Computed values

At the DFT-LDA level, Mg2SnSiAs4 (I-4) shows an electron effective mass of 0.10 electron masses.
At the r2SCAN meta-GGA level, PtSeO4 (I-4) shows an electron effective mass of 0.66 electron masses.
According to HISS, K2Pd3Se4 (Fmmm) has an electron effective mass of 0.55 electron masses.
According to DFT (PBEsol), MgZn3STe3 (Pm) has an electron effective mass of 0.13 electron masses.
According to r2SCAN+D3(BJ)-ATM, Ac4AsPH4Br2 (C2/m) has an electron effective mass of 0.38 electron masses.
At the r2SCAN+D3(BJ) level, Tl2TeSeO6F2 (Pm) shows an electron effective mass of 0.62 electron masses.
At the v2-sregTM level, Ag2Cu2TiS4 (I-42m) shows an electron effective mass of 0.93 electron masses.
At the revTPSS level, KYRuH6 (F-43m) shows an electron effective mass of 0.76 electron masses.
According to MGGAC, Na2LaYSe4 (P2/m) (remark: doubtful) has an electron effective mass of 0.58 electron masses.
At the r2SCAN meta-GGA level, In4Ga2P3As3 (P3m1) shows an electron effective mass of 0.05 electron masses.
At the mBJ level, ZnSiN2 (R-3m) (+0.8% uniaxial strain parallel to [0001]) shows an electron effective mass of 0.47 electron masses.
According to DFT-LDA, Tl3TaTe4 (I-43m) has an electron effective mass of 0.57 electron masses.
At the DFT (PBEsol) level, CaInAlCl4F2 (C2) shows an electron effective mass of 0.66 electron masses.
At the rev-vdW-DF2 level, Li2PbCl4 (C2/m) shows an electron effective mass of 0.55 electron masses.
According to r2SCAN meta-GGA, BeCdGeO4 (I-4) has an electron effective mass of 0.34 electron masses.
According to r2SCAN meta-GGA, HgZn3Te4 (Cm) has an electron effective mass of 0.09 electron masses.
According to HISS, Fr2MoOBr5 (I4mm) has an electron effective mass of 1.70 electron masses.
At the DFT (PBEsol) level, Ca3MgPNI2 (Pm) shows an electron effective mass of 0.48 electron masses.
According to r2SCAN meta-GGA, Mg5HgO6 (Amm2) has an electron effective mass of 0.36 electron masses.
According to GLLB-SC, Ca2Ge2Te3Se (Pm) has an electron effective mass of 0.25 electron masses.
According to r2SCAN meta-GGA, Lu2CN2O2 (P63/mmc) has an electron effective mass of 0.62 electron masses.
At the r2SCAN meta-GGA level, In2Ga3Al2P7 (R3m) (remark: doubtful) shows an electron effective mass of 0.16 electron masses.
At the DFT (PBEsol) level, CaSnPb3S5 (Imm2) shows an electron effective mass of 0.24 electron masses.
According to HSE06 hybrid DFT, MgCdZnO3 (Cm) has an electron effective mass of 0.28 electron masses.
According to r2SCAN+rVV10, HfSn2GeO8 (Cmmm) has an electron effective mass of 0.29 electron masses.
At the HSE06 hybrid DFT level, Cu2In4SbAsTe4 (C222) shows an electron effective mass of 0.05 electron masses.
At the HISS level, GaInAl2O6 (P-3m1) shows an electron effective mass of 0.34 electron masses.
At the DFT-LDA level, InAl3AsSb3 (R3m) shows an electron effective mass of 0.06 electron masses.
At the r2SCAN meta-GGA level, AgTlTe (P4/nmm) shows an electron effective mass of 0.18 electron masses.
According to mBJ, PdIn2F6 (Fm-3m) has an electron effective mass of 3.31 electron masses.
According to DFT (PBEsol), Pb4GeS3Se2 (I4mm) (remark: doubtful: the gap is so narrow that the bands may be inverted) has an electron effective mass of 0.48 electron masses.
According to TASK, LiGeNO (R3m) has an electron effective mass of 0.31 electron masses.